First-principles data

When MgHg3S2Te2 (Pm) is calculated with DFT-r2SCAN (remark: without LO-TO splitting), the highest phonon wavenumber at q = 0 (without LO–TO splitting) is 344 cm^-1.
We ran GFN1-xTB (tight binding) on tetragonal ZnCu2Cl4 (P-42m) (remark: without LO-TO splitting) and found that its highest phonon wavenumber at q = 0 (without LO–TO splitting) is 257 cm^-1.
When TiSnO4 (I-4m2) (+3% biaxial strain in the (001) plane) is calculated with DFT-PBEsol (remark: without LO-TO splitting), the highest phonon wavenumber at q = 0 (without LO–TO splitting) is 689 cm^-1.
When orthorhombic Ti3P4 (titanium(IV) phosphide) (Pnma) is calculated with DFT-PBEsol (remark: without LO-TO splitting), the highest phonon wavenumber at q = 0 (without LO–TO splitting) is 477 cm^-1.